Simulation summary

monoclinic ordered BCl0.5Br2.5 in #6
functional: LDA
remark: doubtful
direction-averaged hole mass mh (harmonic mean): 2.892 mₑ

massicot (PbO), [001] axis strained uniaxially by -0.8%
functional: GLLB-SC
direction-averaged hole mass mh (harmonic mean): 4.027 mₑ